Calculated properties

GGA-PBEsol predicts that B3AlNAs3 [Amm2] has a formation energy of -0.2 eV/atom.
GGA-PBEsol predicts that the (010) surface of Pd2B [Pnnm] (10.2 Å film) has a work function of 4.6 eV.